LaRh3Bi2 (space group P2_1/m); r²SCAN; mean atoms-in-molecules (AIM) basin volume for La 22.0 Å³; mean atoms-in-molecules (AIM) basin volume for Rh 20.2 Å³; mean atoms-in-molecules (AIM) basin volume for Bi 24.5 Å³
Ca3Cu8Zn (space group R3m); r²SCAN; mean atoms-in-molecules (AIM) basin volume for Ca 13.0 Å³; mean atoms-in-molecules (AIM) basin volume for Cu 16.7 Å³; mean atoms-in-molecules (AIM) basin volume for Zn 17.7 Å³